Simulation summary

crystal  system  functional  remark  smallest bond length between C of the adsorbate and Ru of the surface [Å]  largest C-C bond length inside the adsorbate [Å]  C–H bond distance in the adsorbate [Å]
adsorbed CH3CC on Ru(0001) with preadsorbed N at 3.9 atoms/nm²  in-plane cell area 1.02 nm²  rev-vdW-DF2  the search may have missed a lower arrangement of the layer  1.94  1.49  1.10